{"compound": "(V_O + F) near the interface of β-Ga2O3(-201) with overlying amorphous Al2O3", "system": "d_int = 1.1 Å (in a-Al2O3, from interface #1)", "method": "HSE06", "remark": "one site in one model; a lower structure may be missing; not checked against measurements", "binding energy (positive if bound) relative to interstitial F 5.2 Å into the amorphous Al2O3 (Fermi level at the VBM of β-Ga2O3) [eV]": 3.77}